We ran DFT-HSE06 on the (110) surface of MgZrZn2 (Fm-3m) (11.5 Å film) (remark: doubtful: it includes the strain energy of another functional's geometry) and found that its surface energy σ is 1.22 J m-2.
We ran DFT-HSE06 on the neutral point defect Cd_i in ilmenite SnCdO3 (R-3, No. 148) (40-atom supercell) and found that its calculated max. energy gap near EF is 2.130 eV and its calculated ε(lowest unoccupied) − ε(highest occupied) is 0.000 eV. When undoped SnCdO3 (ilmenite, R-3) is measured, the band gap is 3.07 eV.